First-principles data

GeO$_{8}$Si$_{2}$Ti (space group P$\bar{1}$), at 12 GPa
functional: LAK
remark: doubtful
effective mass of electrons: 2.56 m₀